Simulation summary

crystal & system & method & average Fermi velocity [10⁵ m/s] \\
\hline
WC-type ZrTe & (0001) biaxial strain, ε = +1.5% & revPBE & 2.867 \\